Computed values

bare Cu(111) versus amorphous HfO2 with 6.7 OH per nm², initial uptake of (cyclopentadienyl)tris(dimethylamido)hafnium after the inhibitor butylphosphonic acid (100 Pa; a layer with a one-molecule gap in each cell wherever it stays), precursor at 10 Pa
functional: transition-state theory on rev-vdW-DF2//r2SCAN+rVV10 (no better than guessing on published processes)
remark: this method missed its lab check on sticking probabilities; first steps on ideal surfaces, not a film's selectivity; one patch of a glass that a learned potential made; this approach missed its lab check on selectivity; uptake on Cu(111) is rough; uptake on HfO2 is rough
lg of the substrate-to-substrate uptake rate ratio, Cu(111) divided by HfO2, T = 150 °C: -22.9
lg of the substrate-to-substrate uptake rate ratio, Cu(111) divided by HfO2, T = 250 °C: -17.7
lg of the substrate-to-substrate uptake rate ratio, Cu(111) divided by HfO2, T = 350 °C: -14.1